Simulation summary

crystal & space group & system & method & theoretical maximum gap around the Fermi energy [eV] & theoretical gap between the highest occupied and lowest unoccupied levels [eV] \\
\hline
ordered CdSe$_{0.5}$Te$_{0.5}$ & P3m1, No. 156 & S$_\text{Te}$ center, substitution level 1/9 & HSE06 & 1.140 & 1.140 \\